Calculated properties

[PBEsol] CaIrInGa2Al [Pmma, no. 51]: bulk modulus = 82 GPa
[HISS] FrYS2 [R-3m]: bulk modulus = 47 GPa
[r2SCAN] ScPt2Si [Cmcm, no. 63]: bulk modulus = 189 GPa
[PET-OMat-S (machine-learned potential)] FeCoNi4 [P3m1]: bulk modulus = 178 GPa
[HSE06] ordered Mg0.5Cd0.5S [P-4m2, no. 115]: bulk modulus = 59 GPa
[PET-OMat-S (machine-learned potential)] Sc3In3TiSe8 [R-3m, no. 166]: bulk modulus = 35 GPa
[PBEsol] Pb4SnS4Se [Cm, no. 8]: bulk modulus = 58 GPa
[MACE-MPA-0 (machine-learned potential)] LaPtBi [P63mc, no. 186]: bulk modulus = 63 GPa
[rVV10] Pt2NiPdS8 [P-1]: bulk modulus = 56 GPa
[PBEsol] CsRu2AsP [Cmcm, no. 63]: bulk modulus = 45 GPa
[rev-vdW-DF2] CdHgV2O6 [P1, no. 1]: bulk modulus = 50 GPa
[SevenNet-l3i5+D3(BJ) (machine-learned potential)] SnGeSb4Te8 [Pm, no. 6]: bulk modulus = 46 GPa
[r2SCAN] SrMn2Si2 [Fmmm]: bulk modulus = 68 GPa
[r2SCAN] AlGaS2Se [Cc, no. 9]: bulk modulus = 33 GPa
[MACE-MPA-0 (machine-learned potential)] Mg2ZrO4 [C2/m, no. 12]: bulk modulus = 131 GPa
[PET-OMAD-S (machine-learned potential)] In3AlSb2As2 [Amm2, no. 38]: bulk modulus = 50 GPa